FrKTe<sub>2</sub> (P-62m) by r²SCAN+rVV10 -> number of electrons in occupied 3p states per K atom 6.0, centre of gravity of the occupied K 3p states with respect to the top of the valence band -14.20 eV, number of electrons in occupied 5s states per Te atom 1.8, centre of gravity of the occupied Te 5s states with respect to the top of the valence band -10.18 eV, number of electrons in occupied 5p states per Te atom 4.8, centre of gravity of the occupied Te 5p states with respect to the top of the valence band -1.44 eV
Rb<sub>2</sub>CuTaS<sub>4</sub> (Fddd) by r²SCAN+rVV10 -> number of electrons in occupied 4p states per Rb atom 6.0, centre of gravity of the occupied Rb 4p states with respect to the top of the valence band -10.55 eV, number of electrons in occupied 3d states per Cu atom 9.7, centre of gravity of the occupied Cu 3d states with respect to the top of the valence band -1.71 eV, number of electrons in occupied 5d states per Ta atom 3.8, number of electrons in occupied 3p states per S atom 4.8